## Na3AsS3 (P2_13), arsenic vacancy (VAs)
r2SCAN with HSE06 band edges results
remark: further charges may be stable
number of unpaired electrons in the +1 charge state: 0.00
number of unpaired electrons in the -1 charge state: 0.00
number of unpaired electrons in the -2 charge state: 1
number of unpaired electrons in the -3 charge state: 0.00

## Ba2TiS4 (Pnma), sulfur vacancy (VS), Wyckoff position 8d at (0.17, 0.51, 0.65)
r2SCAN+rVV10 with HSE06 band edges results
remark: further charges may be stable; From another starting structure this defect rearranged the whole cell, so a lower form exists, its energies are upper limits, and its levels may be wrong
number of unpaired electrons in the +2 charge state: 0.00
number of unpaired electrons in the +1 charge state: 1
number of unpaired electrons in the 0 charge state: 0.00

## ferroelectric orthorhombic HfO2, carbon interstitial defect (C_i)
r2SCAN with HSE06 band edges results
number of unpaired electrons in the +4 charge state: 0.00
number of unpaired electrons in the +2 charge state: 0.00
number of unpaired electrons in the +1 charge state: 1
number of unpaired electrons in the 0 charge state: 0.00
number of unpaired electrons in the -1 charge state: 1
number of unpaired electrons in the -2 charge state: 0.00

## Cu4Zr7S16 (R3m), substitutional niobium on the zirconium site (NbZr), Wyckoff position 9b at (0.16, 0.84, 0.39)
r2SCAN with HSE06 band edges results
number of unpaired electrons in the +1 charge state: 0.00
number of unpaired electrons in the 0 charge state: 1

## LiSbF6 (R-3), interstitial H
r2SCAN with HSE06 band edges results
number of unpaired electrons in the +1 charge state: 0.00
number of unpaired electrons in the 0 charge state: 1
number of unpaired electrons in the -1 charge state: 0.00

## InAl3N4 (Cm), Mg on In's site
r2SCAN with HSE06 band edges results
remark: further charges may be stable
number of unpaired electrons in the 0 charge state: 1
number of unpaired electrons in the -1 charge state: 0.00

## Ag2CuAsO4 (P1), N on O's site, site 1a at 0.09 0.26 0.26
r2SCAN with HSE06 band edges results
number of unpaired electrons in the 0 charge state: 1
number of unpaired electrons in the -1 charge state: 0.00

## LiNbO3-type MgTiO3 (R3c), Ti on Mg's site
r2SCAN with HSE06 band edges results
number of unpaired electrons in the +2 charge state: 0.00
number of unpaired electrons in the +1 charge state: 1
number of unpaired electrons in the 0 charge state: 2
number of unpaired electrons in the -1 charge state: 3

## Y2MoO3(SeO3)3 (P-1), substitutional zirconium on the yttrium site (ZrY), lattice site 2i, frac. coords [0.2, 0.18, 0.17]
r2SCAN with HSE06 band edges results
remark: further charges may be stable
number of unpaired electrons in the +1 charge state: 0.00
number of unpaired electrons in the 0 charge state: 1

## Ba2GeP2 (P21/c), C on P's site, site 4e at 0.24 0.6 0.66
r2SCAN+rVV10 with HSE06 band edges results
number of unpaired electrons in the +1 charge state: 0.00
number of unpaired electrons in the 0 charge state: 1
number of unpaired electrons in the -1 charge state: 0.00

## Mg3Nb2O8 (Cmce), interstitial Nb
r2SCAN with HSE06 band edges results
number of unpaired electrons in the +5 charge state: 0.00
number of unpaired electrons in the +4 charge state: 1
number of unpaired electrons in the +3 charge state: 0.00
number of unpaired electrons in the +2 charge state: 1
number of unpaired electrons in the +1 charge state: 0.00
number of unpaired electrons in the 0 charge state: 1

## BiCuW2O8 (P-1), substitutional nitrogen on the oxygen site (NO), lattice site 2i, frac. coords [0.46, 0.3, 0.52]
r2SCAN with HSE06 band edges results
remark: further charges may be stable
number of unpaired electrons in the 0 charge state: 1
number of unpaired electrons in the -1 charge state: 0.00

## Zn4TeSe3 (P-43m), substitutional iron on the zinc site (FeZn)
r2SCAN+rVV10 with HSE06 band edges results
number of unpaired electrons in the +1 charge state: 5
number of unpaired electrons in the 0 charge state: 4
number of unpaired electrons in the -1 charge state: 3

## H-type La2Si2O7, substitutional aluminum on the silicon site (AlSi), lattice site 2i, frac. coords [0.16, 0.19, 0.41]
r2SCAN with HSE06 band edges results
number of unpaired electrons in the +1 charge state: 0.00
number of unpaired electrons in the 0 charge state: 1
number of unpaired electrons in the -1 charge state: 0.00

## Tl3Cu3Ta2S8 (C2), tantalum vacancy (VTa)
r2SCAN+rVV10 with HSE06 band edges results
remark: further charges may be stable
number of unpaired electrons in the +1 charge state: 0.00
number of unpaired electrons in the 0 charge state: 1
number of unpaired electrons in the -1 charge state: 0.00
number of unpaired electrons in the -3 charge state: 0.00
number of unpaired electrons in the -5 charge state: 0.00

## Mg2HgCdS4 (I-42m), magnesium vacancy (VMg)
r2SCAN with HSE06 band edges results
remark: further charges may be stable
number of unpaired electrons in the +4 charge state: 0.00
number of unpaired electrons in the +3 charge state: 1
number of unpaired electrons in the +2 charge state: 0.00
number of unpaired electrons in the 0 charge state: 0.00
number of unpaired electrons in the -1 charge state: 1
number of unpaired electrons in the -2 charge state: 0.00

## Rb2Pt(CN)4 (Imma), platinum vacancy (VPt)
r2SCAN with HSE06 band edges results
number of unpaired electrons in the +2 charge state: 0.00
number of unpaired electrons in the +1 charge state: 1
number of unpaired electrons in the 0 charge state: 0.00

## marcasite-type OsTe2, osmium vacancy (VOs)
r2SCAN with HSE06 band edges results
remark: further charges may be stable
number of unpaired electrons in the 0 charge state: 0.00
number of unpaired electrons in the -1 charge state: 1
number of unpaired electrons in the -2 charge state: 0.00

## Na2Se3 (Pnma), substitutional antimony on the selenium site (SbSe), direct coordinates 0.38 0.25 0.2, Wyckoff symbol 4c
r2SCAN with HSE06 band edges results
number of unpaired electrons in the +1 charge state: 0.00
number of unpaired electrons in the 0 charge state: 1
number of unpaired electrons in the -1 charge state: 0.00

## Dion–Jacobson layered perovskite CsBa2Ta3O10, substitutional nitrogen on the oxygen site (NO), 2e site (0, 0.5, 0.5)
r2SCAN with HSE06 band edges results
remark: further charges may be stable
number of unpaired electrons in the 0 charge state: 1
number of unpaired electrons in the -1 charge state: 0.00

## Ca2Zr3O8 (C2/m), La on Ca's site
r2SCAN with HSE06 band edges results
remark: further charges may be stable
number of unpaired electrons in the +1 charge state: 0.00
number of unpaired electrons in the 0 charge state: 1

## Ti2O(PO4)2 (P-1), substitutional aluminum on the titanium site (AlTi), lattice site 2i, frac. coords [0.14, 0.38, 0.31]
r2SCAN with HSE06 band edges results
remark: further charges may be stable
number of unpaired electrons in the 0 charge state: 1
number of unpaired electrons in the -1 charge state: 0.00

## Ba2ZrTiO6 (Fm-3m), substitutional niobium on the titanium site (NbTi)
r2SCAN with HSE06 band edges results
remark: further charges may be stable
number of unpaired electrons in the +1 charge state: 0.00
number of unpaired electrons in the 0 charge state: 1

## zircon-type HfSiO4, substitutional molybdenum on the silicon site (MoSi)
r2SCAN with HSE06 band edges results
number of unpaired electrons in the +2 charge state: 0.00
number of unpaired electrons in the +1 charge state: 1
number of unpaired electrons in the 0 charge state: 2
number of unpaired electrons in the -1 charge state: 3
number of unpaired electrons in the -3 charge state: 1
number of unpaired electrons in the -4 charge state: 2